Simulation summary

compound & symmetry & system & functional & remark & result \\
\hline
α-quartz SiO2 & - & Sn–vacancy complex (Sn(Si)–v(O)), charge +1, spin 1/2, about C1 symmetry, nucleus: Sn with 3 O at 1.93 to 1.95 Å, part of the defect and with the most spin & PBEsol on HSE06 geometries & this charge is never the stable one & Voronoi spin population of the atom 0.572 electrons \\
4H-SiC & - & vacancy–H complex (v(Si)–H(i)), 4H polytype, charge 0, spin 3/2, on the hexagonal site of Si, about C3v symmetry, nucleus: Si with 4 C at 1.85 to 1.89 Å, 1.85 Å from the atom with the most spin, mean of 3 alike & HSE06 & a state with opposed spins is lower; not HSE06's ground state & Voronoi spin population of the atom 0.009 electrons; N_s↑ − N_s↓ in the atom's PAW sphere -0.004 electrons; local p-channel spin population (PAW-sphere projection) -0.008 electrons; d-orbital spin population in the atom's PAW sphere 0.011 electrons \\
diamond cubic Si & Fd-3m & Au–C complex (Au(Si)–C(i)), charge -2, spin 1/2, about Cs symmetry, nucleus: C with 3 Si at 1.81 to 1.86 Å, part of the defect and with the most spin & r2SCAN on HSE06 geometries & another electronic state than HSE06's & Voronoi spin population of the atom 0.157 electrons \\
beta-Si3N4 & P63/m & Pt interstitial, charge -1, spin 1/2, about C3h symmetry, nucleus: Pt with 9 N at 2.55 to 2.93 Å and 3 Si at 2.58 Å, part of the defect and with the most spin & PBEsol on HSE06 geometries & this charge is never the stable one & Voronoi spin population of the atom 0.354 electrons \\
monoclinic HfO2 & P21/c & Ti–H complex (Ti(Hf)–H(i)), charge 0, spin 1/2, about C1 symmetry, nucleus: Hf with 7 O at 2.06 to 2.25 Å, 3.32 Å from the atom with the most spin & r2SCAN on HSE06 geometries & - & Voronoi spin population of the atom 0.006 electrons \\